Computed values

DFT (r2SCAN) run on Na2O6PoTi (space group R3, No. 146) finished: valence-band separation E_v1 − E_v2 = 0.00 eV